Computed values

BaTiAs2O8 (space group P-3m1) | HSE06 hybrid DFT | computed VBM–CBM gap 4.18 eV